Crystal  Symmetry  Functional  Vibrational frequency with the highest IR intensity [cm⁻¹]  Intensity of the strongest IR band [km/mol]  Total IR intensity [km/mol]  Highest longitudinal-optic (LO) polar mode frequency [cm⁻¹]
Cs2AgI3  Pnma  r²SCAN+rVV10 and r²SCAN  69  41.5  206  120
SrHI  P4/nmm  r²SCAN+rVV10 and r²SCAN  759  2205  3410  1001
ν-dysprosium borate  -  r2SCAN meta-GGA  1360  924  4405  1486
LaCu7O12  Im-3  r²SCAN and PBEsol+U  534  10854  13681  609
MgAs2  I4_122  r2SCAN meta-GGA  280  329  714  317
Ca2MgAsP  Cmc2_1  r2SCAN meta-GGA  350  405  2327  389
Sr3Ca3As4P2  P-62m  r²SCAN+rVV10 and r²SCAN  228  1056  2876  266
SrGaSbO5  C2/c  r2SCAN meta-GGA  679  808  5316  826